- InSbTe2 (P4/mmm): DFT-PBEsol bulk modulus B0 52 GPa
- AuNiTi₂ (P4mm, No. 99): hybrid DFT (HSE06) bulk modulus B0 160 GPa
- ordered RbAgSe₀.₅Te₀.₅ (P-6m2, No. 187): DFT-PBEsol bulk modulus B0 29 GPa
- Sn₂BeMgAs₄ (I-4, No. 82): PET-OMAD-S (machine-learned potential) bulk modulus B0 55 GPa
- TaRuAgNi (Pmmm): DFT-PBEsol bulk modulus B0 233 GPa
- TaCoNi (Imma): SevenNet-l3i5 (machine-learned potential) bulk modulus B0 241 GPa
- GaNi₃Ba₂ (Pmm2, No. 25): DFT-PBEsol bulk modulus B0 57 GPa
- ordered Al₀.₈Ga₀.₂N (R-3m, No. 166): hybrid DFT (HSE06) bulk modulus B0 275 GPa